Simulation summary

[HSE06 hybrid DFT] Cs2LaAgI6 in P-3m1: electron effective mass m* = 0.63 m_e
[GGA-PBEsol] TeSeO₆ in Pnn2: electron effective mass m* = 0.40 m_e
[DFT-LDA] half-Heusler LiCaP in F4̄3m: electron effective mass m* = 0.63 m_e
[GGA-PBEsol] MgYNS in P4/mmm: electron effective mass m* = 0.31 m_e
[HSE06 hybrid DFT] AlNbO4 in F-43m: electron effective mass m* = 0.69 m_e
[optPBE-vdW] RbK3Se2 in P-4m2: electron effective mass m* = 0.32 m_e
[WC] PbZn₄SSe₄ in I4̄m2: electron effective mass m* = 0.51 m_e
[r2SCAN+rVV10] Ba₅Sb₂P₂ in Cc (remark: doubtful): electron effective mass m* = 1.58 m_e
[GGA-PBEsol] MgZnSn₂Se₃Te in Cm: electron effective mass m* = 0.21 m_e
[r2SCAN meta-GGA] LaAlSe₂ in P2₁: electron effective mass m* = 0.52 m_e
[r2SCAN meta-GGA] Ag₂Cu₂TiTe₄ in I4̄2m: electron effective mass m* = 1.08 m_e
[r2SCAN meta-GGA] In₄GaN₅ in R3̄m: electron effective mass m* = 0.10 m_e
[r2SCAN meta-GGA] PbPtWO₆ in P312: electron effective mass m* = 0.95 m_e
[rSCAN] CsAlSi in P6̄m2: electron effective mass m* = 0.25 m_e
[GGA-PBEsol] Ba2AuO2F in R-3m: electron effective mass m* = 0.73 m_e
[r2SCAN meta-GGA] ZnIn₂SiO₆ in R3̄: electron effective mass m* = 0.26 m_e
[rMS-RPBEl] GdTeCl in P4/nmm: electron effective mass m* = 0.39 m_e
[DFT-LDA] Mg₃Al₂O₆ in R3m: electron effective mass m* = 0.34 m_e
[r2SCAN meta-GGA] CdAlAsS in R3m: electron effective mass m* = 0.16 m_e
[DFT-LDA] BaCdOSe in P6₃mc: electron effective mass m* = 0.18 m_e
[rev-vdW-DF2] AlB4N5 in I-4: electron effective mass m* = 0.42 m_e
[GGA-PBEsol] YRhTe in F4̄3m: electron effective mass m* = 0.12 m_e
[GGA-PBEsol] CaNbNO₂ in P4mm (remark: doubtful): electron effective mass m* = 0.61 m_e
[r2SCAN meta-GGA] Mg2CdZnS4 in R3m: electron effective mass m* = 0.30 m_e